Formula, Space group, System, Theory, Work function φ [eV]
Ta-W compound TaW4, C2/m, (010) surface, DFT-r2SCAN, 4.78
Pt-In-Sn compound Pt3InSn, R-3m, (0001) surface, DFT-r2SCAN, 4.62
Hf2Ta4N3 (hafnium tantalum nitride), P42/mnm, (001) surface, DFT-r2SCAN, 2.96
Sc3P (scandium phosphide), Pnma, (001) surface, DFT-r2SCAN, 3.39
ThNi4Al, Cmmm, "(221) surface, no spin", DFT-r2SCAN, 3.85
ErIr3B2 (erbium iridium boride), P6/mmm, (11-21) surface, DFT-r2SCAN, 4.75
Zr-Ni-Be compound ZrNi3Be2, Cmmm, "(221) surface, non-spin-polarized", DFT (LDA), 4.45
Nb-W compound NbW9, Cmmm, (110) surface, DFT-r2SCAN, 4.36